formula  space group  case  method  remark  result
H2O2 oxidation of the Ge–Ge linkage of GeH(GeH3)2-GeH3 (a molecular model of germanium) in water  -  +3 explicit H2O, 1 M etchant, 1-step oxidation  ωB97M-V/SMD//B3LYP-D4  this method missed its lab check; B3LYP-D4 and ωB97M-V disagree, so the saddle may be misplaced; probably too high, as this functional overestimates saddles with a long O-O bond; ωB97M-V's barriers for Ge and SiGe are far above those from measured etch rates  contribution of the gas-phase electronic energy to Δ‡G at T = 25 °C 78.2 kJ mol⁻¹; continuum solvation contribution to the Gibbs energy of activation at 25 °C 50.7 kJ mol⁻¹; ΔZPE‡ at 25 °C -2.4 kJ mol⁻¹; thermal enthalpy component of the free energy barrier at 25 °C 1.4 kJ mol⁻¹; entropy correction (-TΔS) to the Gibbs activation energy at 25 °C 50.9 kJ mol⁻¹
gas-phase dissociative electron attachment e⁻ + TiF4(OMe2) → TiF3(OMe2) + F⁻  -  -  r2SCAN-D4//ωB97X-D3(BJ)  not checked against measurements  minimum energy thermochemically required for the reaction at 0 K 2.64 eV
native oxide of Co metal (wurtzite CoO(0001) model, 5.7 bridging OH groups per nm²)  -  reaction Ru(EtCp)2 → C14H17Ru* + H* (by C-H scission, and then H2O leaves to the gas; Ru(EtCp)2 = bis(ethylcyclopentadienyl)ruthenium) at a full inhibitor layer of acetylacetone (enol) (bound by Hacac + OH* → C5H7O2* + H2O; 2.8 per nm²), lateral cell area: 1.40 nm²  HSE06-D3(BJ)//r2SCAN+rVV10  not checked against measurements; from a constrained structure, not a true saddle; other bonds change too; the highest top is that of the by-product's leaving; the true top may be higher  transition-state level, with the zero of energy at the separated reactants 2.80 eV; reaction barrier from the adsorbed state 3.55 eV; energy of an earlier top, at which the bonds change (relative to the separated reactants) 1.89 eV
free-standing (001) slab of polar orthorhombic (Pca21) HfO2 with 6 cation layers  -  polar axis along c, 1×2 supercell (52 Å²) with 2 OH⁻ adsorbed on the positive surface and 2 H⁺ on the negative surface, 1 Be substituting for Hf and 1 oxygen vacancy, dopants in the outermost cation layer of the negative polar surface  r2SCAN+rVV10  this method missed its lab check; includes a lasting rearrangement of the host; the doped film is only metastable with the dopants in the middle  segregation energy from the film's middle (negative if favorable) -2.148 eV per Be
Si vacancy near the interface of HfO2/SiO2 on Si0.75Ge0.25(001) strained to Si  -  7.3 Å into the Si0.75Ge0.25 from interface 1, the upper (001) face of Si0.75Ge0.25 against SiO2, at a site bonded to 2 Ge + 2 Si  HSE06 hybrid DFT  one site in one model; a metastable level; not converged with the cell's size; this method missed its lab check  thermodynamic charge transition level ε(-1/-2) referenced to the Si0.75Ge0.25 valence band maximum 0.72 eV; conduction band minimum of Si0.75Ge0.25 minus the (-1/-2) charge transition level 0.19 eV; thermodynamic transition level ε(-1/-2) relative to the valence band maximum of amorphous SiO2 4.96 eV; separation between the amorphous SiO2 conduction-band edge and the -1/-2 trap level, EC − Et 2.51 eV; thermodynamic transition level ε(-1/-2) relative to the valence band maximum of amorphous HfO2 4.20 eV; separation between the amorphous HfO2 conduction-band edge and the -1/-2 trap level, EC − Et 1.35 eV
β-Si3N4(0001) with 6.0 Si-H and 6.0 NH per nm²  -  band of the bend of SiH bonded to three N (mixed with the antisymmetric Si-N stretch of NH bonded to two Si; the higher in wavenumber of 2 such; 3 modes per cell), lateral cell size 1.5 nm²  r2SCAN+rVV10  such values missed their lab check in r2SCAN+rVV10; less sure, as it couples to atoms that were held  intensity-weighted mean harmonic frequency 933 cm⁻¹; harmonic freq. (deuterated, H → D) 720 cm⁻¹
CF3C(O)2CHC(O)O adsorbed on the Cu (111) facet  -  -  rev-vdW-DF2  this method missed its lab check  E_f (vs. H2O(g), CH4(g), HF(g), H2(g)) 8.54 eV
C dangling bond (backed by three Si) near the interface of nitrided SiO2 on 4H-SiC(11-20)  -  0.8 Å from interface 1, 4H-SiC side  TASK  one site in one model; the same calculation in HSE06 failed its lab check  effective correlation energy U for defect charge q = 0 1.75 eV
HI on low-cristobalite SiO2(101) with OSiMe3 and OH densities of 2.4 and 2.4 per nm², respectively  -  non-dissociative adsorption, θ = 0.61 nm⁻²  HSE06-D3//r2SCAN+rVV10  not checked against measurements; one of several forms of this termination  energy of adsorption, negative when adsorption is favorable -0.46 eV
bare a-HfO2  -  reaction BuSH → SBu* + H* (by S-H scission; BuSH = butanethiol), 10 Pa gas pressure, 1.19 nm² cell  transition-state theory on rev-vdW-DF2//r2SCAN+rVV10  this method missed its lab check on sticking probabilities; no saddle was found; one patch of a glass that a learned potential made  log10 of forward reaction events per site per second at 250 °C, disregarding the reverse reaction 4.4
reaction Ru(cymene)(tmm)(g) + 14 O2(g) → Ru(s) + 14 CO2(g) + 10 H2(g)  -  cymene: p-cymene, tmm: trimethylenemethane  ωB97M-V with measured sublimation enthalpies  this method missed its lab check  reaction enthalpy ΔH at T = 298 K -57.63 eV
Cl adatom on Rh(111) precovered with 6.0 Cl atoms per nm²  -  simulation cell of 1.01 nm² in the surface plane  rev-vdW-DF2  -  smallest bond length between Cl of the adsorbate and Rh of the surface 2.37 Å
gaseous Sn(C6H11)3Cl (C6H11 has SMILES [CH-]1CCCCC1)  -  from the crystal with space group P21/c, 4 formula units per primitive cell  rev-vdW-DF2  -  dipole moment 3.62 D; average Sn-Cl bond distance 2.400 Å; average Sn-C bond distance 2.186 Å
cyclo[CH(SiH3)CHCHCHCH] adsorbed on RuSi(110) (CsCl structure) with mixed Ru/Si termination  -  -  rev-vdW-DF2  -  smallest bond length between Si of the adsorbate and Ru of the surface 2.44 Å; shortest Si(adsorbate)–Si(surface) bond length 2.67 Å; smallest bond length between H of the adsorbate and Ru of the surface 1.69 Å; smallest bond length between C of the adsorbate and Ru of the surface 2.27 Å; max. Si-H bond length (adsorbate) 1.81 Å; Si–C bond distance in the adsorbate 1.95 Å
gaseous WOCl4(NCMe)  -  name: (acetonitrile)tetrachlorooxotungsten  ωB97X-D3(BJ)  -  θ_Cl-W-O 99 deg; θ_N-W-O 180 deg
Si46N32C26H28 model of a-SiCN:H at 21 at% H  -  reaction Si-H + NH3 → Si-NH2 + H2 of one molecule with one Si-H bond, at one 1.49 Å bond picked for a low transition state, with the attacked Si bonded to 1 H and 3 N, and the leaving H to 1 Si, with the molecule beside it, before it reacts  r2SCAN+rVV10  the glass is a bond-switching model  Bader charge on the attacked Si atom 2.97 e; Bader charge on the leaving H atom -0.67 e; net atomic charge of the molecule's N from Bader analysis -1.23 e; partial charge (Bader) on the transferred H 0.39 e
initially bare Si0.5Ge0.5(100), with buckled dimers (p(2×2)), after adsorbing 4.9 HF per nm²  -  removal of one surface atom as GeH(g), lateral cell area of 1.23 nm²  rev-vdW-DF2//r2SCAN+rVV10  not checked against measurements; a rebuilt layer, which a real surface needn't reach; an upper bound; one random arrangement of the alloy  minimum removal energy over the sites sampled, any ligands coming from the surface 4.46 eV
O interstitial in a TiN(111)/amorphous HfO2/TiN(111) stack with 5.2 additional O per nm²  -  at a depth of 2.5 Å into the electrode from interface 1, 8.6×10¹³ cm⁻²  HSE06 hybrid DFT  one site in one model; only metastable here; includes a wider rearrangement of the stack; run without spin; only its sign was checked against measurements  change in electron barrier height, ΔΦB,n (positive = higher EWF) -0.02 eV
[Ge(H2SiO4)(OH)4]²⁻(aq)  -  trigonal bipyramidal, singlet, ligand bound by 1 O, protonated at O ×2; ligand, in any protonation state: silicate  ωB97M-V/SMD//B3LYP-D4 with no outer waters  -  WBI between Ge and the ligand's donor O 0.55; Ge–OH Wiberg bond index (min) 0.59; max. WBI(Ge–OH) 0.71
elementary step CCCCC* + * → CCC* + C2* on Ir(111)  -  -  optB88-vdW//rev-vdW-DF2  the same calculation in rev-vdW-DF2 missed its lab check  activation energy (Ea) relative to the adsorbed reactant state 1.83 eV
isolated neutral Pd–Xe diatomic system  -  lowest electronic state found, relative to the separated-atom limit  scalar-relativistic CCSD(T)  not checked against measurements  interaction energy ΔE_int at 1.6 Å 19.10 eV; interaction energy ΔE_int at 1.8 Å 7.251 eV; interaction energy ΔE_int at 2 Å 2.225 eV; interaction energy ΔE_int at 2.2 Å 0.260 eV; interaction energy ΔE_int at 2.4 Å -0.376 eV
inward diffusion of O at the ferromagnetic Co(0001) surface  -  from the most stable adsorbed state of O to its most stable absorbed state at depth ≤ 2.15 Å, at 2.1 atoms/nm²  r2SCAN+rVV10 on rescaled rev-vdW-DF2 geometries  -  overall classical barrier height (ZPE excluded) 2.77 eV
bulk fcc Pt  -  fully relaxed cell  r2SCAN+rVV10  not checked against measurements  lattice constant a 3.935 Å
H-covered Si(001)-2×1, with one P atom just under the site  -  reaction SiCl2(g) + H* → SiHCl2* (insertion in a surface bond) at a surface Si atom, 2.36 nm² slab cell  HSE06-D3(BJ)//r2SCAN+rVV10  not checked against measurements; its electronic state is in doubt; other bonds change too  energy of the product relative to the separated reactants -2.13 eV
clean tungsten (110) surface  -  Mo(CO)6 adsorbed on a full inhibitor layer of trimethoxy(propyl)silane (bound by Si(nPr)(OMe)3 → SiC5H13O2* + CH2O* + ½ H2; 2.0 per nm²), less one molecule per cell,, lateral cell area: 1.48 nm²  optB88-vdW//r2SCAN+rVV10  not checked against measurements; the reference layer relaxed to a lower form  adsorption energy of the intact molecule, negative when bound -0.90 eV
amorphous oxide of In and Ga in the atomic ratio 2:1  -  O atom (neighbours Ga at 1.89 Å (which has 5 O), In at 2.11 Å (4 O), In at 2.23 Å (6 O); 2.55 Å from the defect) at an O vacancy (charge +1; the missing O was bonded to 4 In; nearest metals In at 2.1 Å, In at 2.1 Å, In at 2.4 Å, In at 2.4 Å and Ga at 3.8 Å)  LAK on r2SCAN geometries  a learned potential made the glass; it may ionize in a larger cell  atomic s spin population ρs in the PAW sphere 0.007 electrons; on-site p spin magnetisation within the PAW radius 0.058 electrons
wurtzite InN  P63mc  P on N's site, neutral, 1e20 defects/cm³, averaged over directions  HSE06 (partly with r2SCAN force constants) + T-matrix and Boltzmann transport  the same calculation in r2SCAN missed its lab check  suppression of the phonon thermal conductivity at 300 K 42 %; added lattice thermal resistivity Δ(1/κL) at 300 K 5.4 m K/kW
process e⁻ + ZnF(NH2) → ZnF + NH2⁻ (dissociative attachment, gas phase)  -  -  r2SCAN-D4//ωB97X-D3(BJ)  not checked against measurements  minimum energy thermochemically required for the reaction at 0 K 2.82 eV
a-In–Ga–Zn–O with cation ratio In:Ga:Zn = 4:1:1  -  O atom (bonded to 4 In; 3.88 Å from the defect) at interstitial H (charge -1; as a hydroxyl; nearest metals Ga at 2.5 Å, Zn at 2.7 Å, In at 2.7 Å, Zn at 3.1 Å and In at 3.2 Å)  LAK on r2SCAN geometries  such values missed their lab check; a learned potential made the glass; it may ionize in a larger cell; metals trap two of the electrons, and in HSE06 such forms are almost never as stable as charge +1  C_Q (e²qQ/h) of ¹⁷O 2.86 MHz
aqueous-phase [Ta(C6H4O2)(OH)3(H2O)]  -  distorted octahedral, singlet, ligand bound by 2 phenolic O; ligand, in any protonation state: catecholate  B3LYP-D4/C-PCM with no outer waters  -  shortest bond length from Ta to the ligand's phenolic O 2.015 Å; longest bond length from Ta to the ligand's phenolic O 2.041 Å; shortest Ta–OH bond length 1.927 Å; largest Ta–O(hydroxido) bond distance 1.933 Å; tantalum–water bond length 2.303 Å
Σ53 (6-41)[11-2] symmetric tilt grain boundary in rock-salt TiN  -  -  r2SCAN meta-GGA  not checked against measurements  grain-boundary energy, γGB 2.409 J/m^2; grain-boundary free volume per unit area 0.52 Å
a-In–Ga–Zn–O with cation ratio In:Ga:Zn = 5:1:3  -  O atom (bonded to 4 In; 3.64 Å from the defect) at interstitial H (charge -1; as a hydroxyl; nearest metals Ga at 2.4 Å, Ga at 2.5 Å, In at 2.6 Å, Zn at 3.0 Å and In at 3.1 Å)  HSE06 on r2SCAN geometries  such values missed their lab check; a learned potential made the glass; it may ionize in a larger cell; metals trap two of the electrons, and in HSE06 such forms are almost never as stable as charge +1; includes a lasting rearrangement of the glass  C_Q (e²qQ/h) of ¹⁷O -2.62 MHz